RuCoAl4 (space group R-3m), neutral Al vacancy (10-fold site), 24-atom cell, from the pure elements
functional: r2SCAN meta-GGA
remark: doubtful: it includes the strain energy of another functional's geometry
defect formation energy: 2.4 eV